Within r2SCAN+rVV10, MoO2Cl2 adsorbed on a full inhibitor layer of 1,3-dimethylimidazol-2-ylidene (bound by IMe → C5H7N2* + ½ H2; 2.6 per nm²), less one molecule per cell, on bare Mo(110) (1.54 nm² cell) is found to have a shortest adsorbate–surface O–Mo distance (O of the adsorbate, Mo of the surface) of 2.06 Å, a closest Mo···Mo contact between the adsorbed molecule and the surface of 2.52 Å, a height of the precursor's Mo relative to the undisturbed layer's topmost non-H atom of -1.4 Å and a net Bader charge of the adsorbed molecule of -2.38 e.